Computed values

Compound, Symmetry, Method, Result
MgBi2F12, P-1, rVV10, shear modulus (VRH average) 16.57 GPa; Hill-averaged Young's modulus 40.38 GPa; Hill-averaged Poisson ratio 0.219
Li5Pt, P4/mmm, HSE06 hybrid DFT, mean atomic volume 16.7 A^3/atom
ordered In0.5Al0.25Ga0.25As0.5Sb0.5, Pm, SG4, ΔEf -0.10 eV atom⁻¹
YHf2Al6, P6/mmm, DFT (PBEsol), softest optical mode frequency at q = 0 (negative if unstable) 89.81 cm⁻¹